Simulation summary

Compound & Space group & Functional & Result \\
\hline
Bi7Cu4S12 & C2/m, #12 & r²SCAN & nearest neighbours (Cu–S) 2.22 Å; nearest neighbours (Bi–S) 2.60 Å \\
Co2NiGe2 & Pmma & r²SCAN & magnetisation 0.14 T; spin polarisation at Fermi level 6 % \\